compound & space group & case & functional & result \\
\hline
tetragonal calcium gold oxide Ca5Au2O8 & I4/mmm & - & MACE-MPA-0 (machine-learned potential) & cell volume per atom 13.6 Å³ per atom \\
monoclinic copper zinc gallium selenide Cu2ZnGa2Se5 & Cm & - & DFT (PBEsol) & bulk elastic modulus 69 GPa \\
cubic In-Zn compound InZn & Fd-3m & - & DFT (r2SCAN) & density 7.106 g/cc; average nearest-neighbor distance 3.013 Å; lattice parameter a 6.958 Å; Zn-site bond length averaged over the 8 nearest neighbours 3.013 Å \\
cubic hafnium gold sulfide HfAu3S4 & P-43m & - & vdW-DF2 & cell volume per atom 30.8 Å³ per atom \\
trigonal Ge2CdS2Te & P3m1 & - & hybrid DFT (HSE06) & cell volume per atom 23.3 Å³ per atom \\
hexagonal PbZnSSe & P63mc & at 3 GPa & rVV10 & cell volume per atom 24.8 Å³ per atom \\
tetragonal Li2Be2PSb & P4mm & on the lattice of Li2Be2PAs & HSEsol & computed minimum direct band gap 1.460 eV \\
cubic lithium nickel antimonide LiNi2Sb & Fm-3m & - & DFT (r2SCAN) & wavenumber of the lowest-lying optical phonon at the Brillouin zone centre (negative if imaginary) 141.5 cm⁻¹ \\